Simulation summary

- amorphous In-Ga-Zn oxide (In:Ga:Zn = 10:1:1), O atom (neighbours Ga at 1.89 Å (which has 4 O), In at 2.19 Å (5 O), In at 2.20 Å (5 O), In at 2.51 Å (6 O)), defect-free, quenched sample 5, 1 eV broadening, energy scale calibrated to ZnO's measured peak: r2SCAN with half a core hole (remark: such values missed their lab check; a learned potential made the glass) photon energy at which the O K-edge absorption cross section first reaches 0.25 Mb 531.53 eV, O K-edge XAS centroid (528–548 eV) 538.46 eV, O K-edge XANES peak energy (peak 1 of 3) 533.2 eV, energy of the 2nd of 3 peaks in the O K-edge XANES 537.2 eV, photon energy at the 3rd of 3 O K-edge absorption maxima 538.8 eV
- amorphous indium gallium oxide with an atomic In:Ga ratio of 1:2, O atom (neighbours Ga at 1.94 Å (which has 5 O), In at 2.10 Å (6 O), Ga at 2.13 Å (6 O), In at 2.14 Å (5 O)), 1 eV broadening applied, energies calibrated with the experimental ZnO peak, for defect-free quenched realization 1 after reorganising to a lower-energy structure: r2SCAN with a full core hole (remark: such values missed their lab check; a learned potential made the glass) photon energy at which the O K-edge absorption cross section first reaches 0.25 Mb 531.86 eV, O K-edge XAS centroid (528–548 eV) 538.64 eV, O K-edge XANES peak energy (peak 1 of 2) 533.3 eV, energy of the 2nd of 2 peaks in the O K-edge XANES 538.8 eV